Compound, Symmetry, System, Functional, Remark, Result
Pt3CoSe8, "R-3m, rhombohedral", "point defect Pd_Pt, 16.7% Pd doping", LDA, -, density of electronic states g(E) within roughly 0.4 eV on either side of the Fermi level 0.415 states/eV per atom
Al2Ga6N7P, "P3m1, trigonal", "point defect As_N (site 3 of 7), 3.57% As doping", rMS-RPBEl, -, density of electronic states g(E) within roughly 0.4 eV on either side of the Fermi level 0.038 states/eV per atom
SnAg3, "P6_3/mmc, hexagonal", -, PBEsol, -, density of electronic states g(E) within roughly 0.4 eV on either side of the Fermi level 0.257 states/eV per atom
NiRhP, "P4/nmm, tetragonal", "point defect Au_Ni, on 1 of 8 sublattice sites", HSE06, -, density of electronic states g(E) within roughly 0.4 eV on either side of the Fermi level 0.166 states/eV per atom
rock-salt ScN, Fm-3m, "Ca substituting for Sc, 1 in 27", PBEsol, -, density of electronic states g(E) within roughly 0.4 eV on either side of the Fermi level 0.115 states/eV per atom
AlAu2Ca, "R-3m, rhombohedral", "point defect Zr_Ca, on 1 of 8 sublattice sites", PBEsol, -, density of electronic states g(E) within roughly 0.4 eV on either side of the Fermi level 0.425 states/eV per atom
RhCa2F8, "C2/m, monoclinic", -, LDA, -, density of electronic states g(E) within roughly 0.4 eV on either side of the Fermi level 0.413 states/eV per atom; spin polarization near the Fermi level -53.33 %
IrV7, "I4/mmm, tetragonal", -, r2SCAN, -, density of electronic states g(E) within roughly 0.4 eV on either side of the Fermi level 0.960 states/eV per atom
Pt3V2, "I4/mmm, tetragonal", "neutral point defect C_i, periodic cell with 25 atoms", HSE06, -, density of electronic states g(E) within roughly 0.4 eV on either side of the Fermi level 0.516 states/eV per atom
NbRb2Cl6, "Fm-3m, cubic", "vanadium atom occupying a Nb lattice site, on 1 of 4 sublattice sites", r2SCAN, "doubtful: the run may have ended in a false, metastable or unconverged electronic or spin state", density of electronic states g(E) within roughly 0.4 eV on either side of the Fermi level 0.409 states/eV per atom; spin polarization near the Fermi level 94.13 %; largest on-site spin moment 1.923 μB
Ti3Ga, Pm-3n, -, r2SCAN, -, density of electronic states g(E) within roughly 0.4 eV on either side of the Fermi level 1.252 states/eV per atom
AgPd3La2Ge4, "C222, orthorhombic", "point defect Si_Ge (site 1 of 3), on 1 of 12 sublattice sites", rev-vdW-DF2, -, density of electronic states g(E) within roughly 0.4 eV on either side of the Fermi level 0.475 states/eV per atom
A15 V3Ge, Pm-3n, "Mn substituting for V, 1 in 24", TM, -, density of electronic states g(E) within roughly 0.4 eV on either side of the Fermi level 1.174 states/eV per atom
Zr2HfN, "Immm, orthorhombic", "neutral point defect V_N, periodic cell with 36 atoms", r2SCAN, -, density of electronic states g(E) within roughly 0.4 eV on either side of the Fermi level 0.622 states/eV per atom
Zn6Cr, "I4/mmm, tetragonal", "point defect Au_Zn (site 1 of 2), on 1 of 24 sublattice sites", PBEsol, -, density of electronic states g(E) within roughly 0.4 eV on either side of the Fermi level 0.457 states/eV per atom; spin polarization near the Fermi level -18.13 %; net spin magnetic moment per cell 2.147 μB; largest on-site spin moment 2.123 μB
GaCu3Y2Ge4, "P-4m2, tetragonal", "neutral point defect Y_Ge (site 2 of 3), periodic cell with 30 atoms", BEEF-vdW, -, density of electronic states g(E) within roughly 0.4 eV on either side of the Fermi level 0.364 states/eV per atom